First-principles data

Formula	Symmetry	Method	Result
Au7Zn2Ga	C2/c	r²SCAN	D(EF) 0.27 per eV per atom
Ag2Au7	#162	r²SCAN	heat of formation -0.04 eV atom⁻¹